First-principles data

With PBE+U, we obtain for Li5CrSi2O8 (space group C2) a unit-cell parameter a of 7.313 Å, a b of 7.714 Å, a lattice constant c of 6.178 Å and a β (conventional cell) of 91.00 degrees. With PET-OMat-S+D3(BJ) (machine-learned potential), we obtain for Pb3ZrTi2O9 (space group Pmm2) (under biaxial strain of +3% in the (100) plane) a volume per atom of 14.1 A^3/atom.